DFT results

1. Y6MgRh2 [Immm]: r²SCAN colour parameter L* 80, a* 0.00, colour coordinate b* 4, C* (CIELAB color) 5
2. Ba4PS2 [Cmcm]: r2SCAN+rVV10 average QTAIM charge of Ba 1.27 e, average QTAIM charge of P -1.94 e, average QTAIM charge of S -1.49 e
3. MoCr2Si [Ama2]: r²SCAN electric field gradient (EFG) Vzz at molybdenum nuclei 5.90 ×10²¹ V/m², electric field gradient asymmetry η at the molybdenum nucleus 0.58, absolute value of eQV_zz/h at the molybdenum nucleus 3.14 MHz, max. NQR freq. (Mo) 0.889 MHz, electric field gradient (EFG) Vzz at silicon nuclei 1.09 ×10²¹ V/m², electric field gradient asymmetry η at the silicon nucleus 0.44
4. C19H10O3 [P-1]: r2SCAN+rVV10 shifted to the HSE06 gap long-wavelength refractive index 2.00, high-frequency dielectric constant 4.01, optical constant n at 589 nm 2.15, long-wavelength birefringence 0.673, birefringence (λ = 589 nm) 0.855, photon energy at which the direct absorption coefficient reaches 1 μm⁻¹ 2.88 eV
5. Ti3Ir2Pd [P4/mmm]: r²SCAN ωp 4.13 eV, RMS Fermi velocity 3.59 ×10⁵ m/s, λ × ρ0 11.3 ×10⁻¹⁶ Ω m², ωp,min 3.03 eV, Drude plasma energy (maximum over directions) 4.58 eV, ρ0λ along the best axis 9.02 ×10⁻¹⁶ Ω m²
6. C6H13Cl2CoN5O4 [P-1]: r2SCAN+rVV10 average Bader volume of Co 9.6 Å^3, average Bader volume of C 9.0 Å^3, average Bader volume of O 17.4 Å^3, average Bader volume of N 12.1 Å^3, average Bader volume of H 3.0 Å^3, average Bader volume of Cl 30.3 Å^3
7. KHfON [Pca21]: r²SCAN number of 2p electrons per nitrogen atom in filled states 4.2, band center ε_2p − E_VBM of occupied N states -1.70 eV
8. CuAlGeSe4 [I-4]: r²SCAN number of 4p electrons per selenium atom in filled states 4.5, band center ε_4p − E_VBM of occupied Se states -3.02 eV
9. ordered Mg0.75Zn0.25Ga [C2/m]: r²SCAN mean atomic volume 18.7 Å³/atom
10. Ca2Ir2In3Al [Cm]: r²SCAN λ at the reflectance dip 450 nm, reflectivity at the bottom of the spectral dip 46 %
11. LaY4S6 [Cmcm]: r²SCAN g(EF) 0.31 per eV per atom
12. AgGa4Sn [C2/m]: r²SCAN (remark: metallic, and in good metals electrons carry most of the heat) ratio of bulk modulus to shear modulus 5.70, longitudinal wave velocity 3.28 km/s, transverse speed of sound 1.24 km/s, average sound velocity 1.40 km/s, Debye temperature (ΘD) 152 K, κ_min 0.42 W/m·K
13. Na3Pa2NpTe6 [C2/m]: HSE calculated band-gap energy 0.00 eV
14. Y4RuCd [F-43m]: r²SCAN g(EF) 0.85 per eV per atom
15. BaMgSn [Pnma]: r²SCAN minimum Mg–Sn interatomic distance 3.03 Å, minimum Ba–Mg interatomic distance 3.56 Å
16. Ba3Ca2Ag4 [C2/m]: r²SCAN g(EF) 0.71 per eV per atom
17. Nb2CuZn [P4/mmm]: r²SCAN resistivity–mean free path product along the worst axis 17.7 ×10⁻¹⁶ Ω m²
18. SmYbSe3 [Cmcm]: r2SCAN+rVV10 G 26.0 GPa, Young's modulus 69.1 GPa, Poisson's ratio ν 0.33, crystallographic density Dx 7.25 g/cm³, bulk modulus 66.7 GPa, universal elastic anisotropy index 0.60
19. LuMo6S8 [R-3]: r²SCAN lutetium 5d density of states at the Fermi energy per eV per lutetium atom 0.12, lutetium 4f density of states at the Fermi energy per eV per lutetium atom 0.001, molybdenum 4d density of states at the Fermi energy per eV per molybdenum atom 0.63, sulfur 3p density of states at the Fermi energy per eV per sulfur atom 0.17
20. WPt3 [Pmmn]: r²SCAN g(EF) 0.60 per eV per atom
21. HfTi2SnC [P4/mmm]: r²SCAN colour parameter L* 75, a* -4, colour coordinate b* 5, C* (CIELAB color) 7
22. Ag2CdSnS4 [Pmn21]: r2SCAN+rVV10 electron effective mass along c 0.14 m₀, electron effective mass me* along the a direction 0.15 m₀, electron effective mass me* along the b direction 0.16 m₀
23. CsPbPO4 [Pnma]: r²SCAN electron band mass 1.10 m₀
24. ScMgGa [P63/mmc]: r²SCAN (remark: metallic, and in good metals electrons carry most of the heat) ratio of bulk modulus to shear modulus 1.40, longitudinal wave velocity 5.82 km/s, transverse speed of sound 3.52 km/s, average sound velocity 3.89 km/s, Debye temperature (ΘD) 433 K, κ_min 1.0 W/m·K